Calculated properties

At the r²SCAN molecular dynamics level, the recoil ejection of Cl from the surface of Cl-modified Mo(110) (3.6 Cl nm⁻² added to the bare surface) (T = 0 K, cell area A = 0.84 nm², E_recoil = 4.735 eV, outward and ⊥ surface, outermost Cl bound to 3 substrate Mo atoms, single trajectory) shows a kinetic energy of the Cl along the normal (at 10.29 fs) of 4.09 eV, a kinetic energy of the Cl along the normal (at 22.45 fs) of 3.02 eV, a kinetic energy of the Cl along the normal (at 36.83 fs) of 2.09 eV, a kinetic energy of the Cl along the normal (at 51.08 fs) of 1.50 eV, a kinetic energy of the Cl along the normal (at 71.48 fs) of 1.04 eV and a kinetic energy of the Cl along the normal (at 95.55 fs) of 0.78 eV.
According to r²SCAN molecular dynamics, the recoil ejection of Cl from the surface of chlorinated monoclinic HfO2(-111), with 2.3 terminal Cl and 6.9 bridging Cl per nm² (T = 0 K, cell area A = 1.31 nm², E_recoil = 6.276 eV, outward and ⊥ surface, Cl bound to 2 substrate Hf atoms, height −0.69 Å relative to the topmost atom, single trajectory) has a kinetic energy of the Cl along the normal (at 98.29 fs) of 0.96 eV.
At the r²SCAN molecular dynamics level, the recoil ejection of Cl from the surface of (100) face of Si0.5Ge0.5, 2×1 reconstructed and covered with one hydrogen per dimer atom, after gaining 1.6 HCl units per square nanometer (4.934 eV primary knock-on atom Cl in the topmost position, 1 Cl–Si bond to the slab, directed along the normal toward vacuum, 1.22 nm² cell, 0 K, one simulation) shows a kinetic energy of the Cl along the normal (at 10.24 fs) of 4.03 eV, a kinetic energy of the Cl along the normal (at 22.65 fs) of 2.74 eV, a kinetic energy of the Cl along the normal (at 38.05 fs) of 1.69 eV, a kinetic energy of the Cl along the normal (at 55.65 fs) of 1.03 eV and a kinetic energy of the Cl along the normal (at 77.65 fs) of 0.71 eV.
According to r²SCAN molecular dynamics, the recoil ejection of Cl from the surface of clean Si(100)-p(2×2) (buckled dimers) + 1.7 HCl/nm² (5.04 eV primary knock-on atom Cl in the topmost position, 1 Cl–Si bond to the slab, directed along the normal toward vacuum, 1.18 nm² cell, 0 K, one simulation) has a kinetic energy of the Cl along the normal (at 10.16 fs) of 4.11 eV, a kinetic energy of the Cl along the normal (at 22.47 fs) of 2.78 eV, a kinetic energy of the Cl along the normal (at 35.67 fs) of 1.82 eV, a kinetic energy of the Cl along the normal (at 55.47 fs) of 1.02 eV and a kinetic energy of the Cl along the normal (at 77.47 fs) of 0.72 eV.
At the r²SCAN molecular dynamics level, the recoil ejection of Cl from the surface of clean TiN(100) surface after addition of 5.6 Cl/nm² (4.23 eV primary knock-on atom Cl in the topmost position, 1 Cl–Ti bond to the slab, directed along the normal toward vacuum, 0.71 nm² cell, 0 K, one simulation) shows a kinetic energy of the Cl along the normal (at 12.9 fs) of 3.21 eV, a kinetic energy of the Cl along the normal (at 24.48 fs) of 2.22 eV, a kinetic energy of the Cl along the normal (at 40.99 fs) of 1.34 eV, a kinetic energy of the Cl along the normal (at 60.64 fs) of 0.84 eV and a kinetic energy of the Cl along the normal (at 88.71 fs) of 0.59 eV.